DFT results

Calculations on a (100)-oriented surface of Zn2GaNO2 (space group No. 36) (9.6-Å-thick slab) with r²SCAN+D4 yield a surface energy of 1.14 J/m^2.
Calculations on the (110) surface of V2MoCr (space group Fm-3m) (10.5 Å film) with LDA (remark: doubtful: it includes the strain energy of another functional's geometry) yield a surface energy of 3.16 J/m^2.
With PET-OMat-S (machine-learned potential), we obtain for a (110)-oriented surface of Ta8Nb3 (space group No. 12) (8.9-Å-thick slab) a surface energy of 2.37 J/m^2.
With PET-MAD-S 1.6 (machine-learned potential), we obtain for a (001)-oriented surface of SrAuSn2 (space group No. 63) (4.6-Å-thick slab) a surface energy of 0.61 J/m^2.
With rMS-RPBEl, we obtain for a (001)-oriented surface of Zr8Si (space group No. 139) (8.4-Å-thick slab) (remark: doubtful: it includes the strain energy of another functional's geometry) a surface energy of 1.57 J/m^2.
Calculations on the (110) surface of Y2Cu2Ga (space group Cmmm) (11.6 Å film) with SG4 (remark: doubtful: it includes the strain energy of another functional's geometry) yield a surface energy of 1.52 J/m^2.
With r2SCAN, we obtain for the (100) surface of Ru5Rh (space group C2/m) (14.1 Å film) a surface energy of 3.14 J/m^2.
With HISS, we obtain for a (110)-oriented surface of Ir3PtGa4 (space group No. 123) (4.1-Å-thick slab) (remark: doubtful: it includes the strain energy of another functional's geometry) a surface energy of 2.02 J/m^2.
Calculations on a (10-10)-oriented surface of BaCaF2 (space group No. 166) (11.3-Å-thick slab) with PBEsol yield a surface energy of 0.51 J/m^2.
Calculations on a (010)-oriented surface of Na2AuCoO4 (space group No. 38) (7.2-Å-thick slab) with MACE-MPA-0 (machine-learned potential) (remark: not the ground state) yield a surface energy of 0.40 J/m^2.
Calculations on a (110)-oriented surface of TaAu4 (space group No. 139) (6.2-Å-thick slab) with r²SCAN+D3(BJ) yield a surface energy of 1.84 J/m^2.
Calculations on a (001)-oriented surface of Ca2BiF (space group No. 129) (8.8-Å-thick slab) with PBEsol yield a surface energy of 0.47 J/m^2.
With PET-OMAD-S (machine-learned potential), we obtain for a (100)-oriented surface of SrTiIr (space group No. 129) (4.3-Å-thick slab) a surface energy of 1.01 J/m^2.
Calculations on a (001)-oriented surface of NbCo3 (space group No. 59) (9.0-Å-thick slab) with PBEsol yield a surface energy of 2.75 J/m^2.
With LDA, we obtain for a (010)-oriented surface of MgRuIn2 (space group No. 63) (10.5-Å-thick slab) (remark: doubtful: it includes the strain energy of another functional's geometry) a surface energy of 0.94 J/m^2.
Calculations on a (110)-oriented surface of PbS2 (space group No. 205) (9.7-Å-thick slab) with HSE12 (remark: doubtful: it includes the strain energy of another functional's geometry) yield a surface energy of 0.23 J/m^2.
With MACE-MPA-0 (machine-learned potential), we obtain for a (110)-oriented surface of Rh2CoAl3 (space group No. 123) (8.3-Å-thick slab) a surface energy of 1.91 J/m^2.
Calculations on a (11-20)-oriented surface of Au3AgZn4 (space group No. 166) (4.4-Å-thick slab) with HSE06 (remark: doubtful: it includes the strain energy of another functional's geometry) yield a surface energy of 0.78 J/m^2.
With HSE06, we obtain for a (110)-oriented surface of Rh2Pt3 (space group No. 139) (3.9-Å-thick slab) (remark: doubtful: it includes the strain energy of another functional's geometry) a surface energy of 2.25 J/m^2.
With PBEsol, we obtain for the (100) surface of Sc5SeS5 (space group C2/m) (5.5 Å film) a surface energy of 1.67 J/m^2.
Calculations on a (10-10)-oriented surface of La3IrNi2Zn3 (space group No. 189) (12.3-Å-thick slab) with PBEsol yield a surface energy of 1.21 J/m^2.
Calculations on a (110)-oriented surface of Zr5C2N3 (space group No. 139) (6.9-Å-thick slab) with LDA (remark: doubtful: it includes the strain energy of another functional's geometry) yield a surface energy of 1.88 J/m^2.
With MACE-MPA-0 (machine-learned potential), we obtain for a (110)-oriented surface of hafnon (HfSiO4) (4.6-Å-thick slab) a surface energy of 1.23 J/m^2.
Calculations on the (010) surface of Ti3Pt2PdZn2Al (space group Amm2) (6.4 Å film) with HSE06 (remark: doubtful: it includes the strain energy of another functional's geometry) yield a surface energy of 2.22 J/m^2.
With vdW-DF2, we obtain for a (100)-oriented surface of In2GeTe6 (space group No. 15) (12.4-Å-thick slab) (remark: doubtful: it includes the strain energy of another functional's geometry) a surface energy of 0.14 J/m^2.
Calculations on a (110)-oriented surface of NiTaO4 (space group No. 109) (7.0-Å-thick slab) with SOGGA (remark: doubtful: it includes the strain energy of another functional's geometry) yield a surface energy of 1.00 J/m^2.
Calculations on the (11-20) surface of Y2CS (space group P63/mmc) (9.2 Å film) with r²SCAN+rVV10 (remark: doubtful: it includes the strain energy of another functional's geometry) yield a surface energy of 1.82 J/m^2.
Calculations on the (111) surface of Ni6In2C (space group Fm-3m) (8.6 Å film) with HSE06 (remark: doubtful: it includes the strain energy of another functional's geometry) yield a surface energy of 1.48 J/m^2.
Calculations on a (100)-oriented surface of RhCo (space group No. 141) (3.6-Å-thick slab) with PET-OMat-S (machine-learned potential) yield a surface energy of 2.25 J/m^2.
With HSE06, we obtain for the (11-20) surface of AcTlSe2 (space group R-3m) (9.0 Å film) a surface energy of 0.53 J/m^2.
Calculations on a (010)-oriented surface of Zr4Co (space group No. 72) (6.3-Å-thick slab) with N12 (remark: doubtful: it includes the strain energy of another functional's geometry) yield a surface energy of 1.68 J/m^2.
Calculations on a (11-20)-oriented surface of BaPdO3 (space group No. 186) (5.7-Å-thick slab) with HSE06 yield a surface energy of 0.70 J/m^2.